Calculated properties

DFT-HSE06 predicts that the aluminum–vacancy complex (AlSi–VC) in zinc-blende silicon carbide (3C polytype, charge 0, spin 1/2, about Cs symmetry, nucleus: C with 4 Si at 1.87 to 1.89 Å, 1.87 Å from the atom with the most spin, mean of 2 alike) has an isotropic ¹³C hyperfine coupling a of 19.2 MHz, an axial ¹³C hyperfine coupling b (A∥ = a + 2b) of 4.42 MHz, a net spin on the atom (in its Voronoi cell) of 0.045 electrons, a net s spin on the atom (in its PAW sphere) of 0.003 electrons and a net p spin on the atom (in its PAW sphere) of 0.020 electrons.